Calculated properties

[rev-vdW-DF2] NH2 adsorbed on ethylbenzene-precovered Mo(110) (1.7 PhEt/nm²), 1.75 nm² cell, PhEt: ethylbenzene (remark: this method missed its lab check on clean surfaces; the search may have missed a lower arrangement of the layer; the clean surface's cell may differ in width): change in adsorption energy from the clean surface (positive if weaker) = 0.13 eV
[rev-vdW-DF2] Ru(cymene)(chd) adsorbed on Ru(0001) precovered with 5.7 NH per nm², 1.59 nm² cell, chd: 1,3-cyclohexadiene, cymene: p-cymene (remark: this method missed its lab check on clean surfaces; it binds differently on the clean surface): change in adsorption energy from the clean surface (positive if weaker) = 0.72 eV